DFT results

r²SCAN run on rhombohedral Sc₃Rh₄Cu (space group R3̄m) finished: permittivity at 633 nm (ε1) = -4.0, permittivity at 633 nm (ε2) = 16